| Compound | Method | Remark | Segregation energy from the Mo lattice interior, most stable bulk site as reference (negative = stable segregation) [eV] |
|---|---|---|---|
| Ti diffusion along the Σ5 (001) twist grain boundary in bcc Mo | r2SCAN | this method missed its lab check | 0.12 |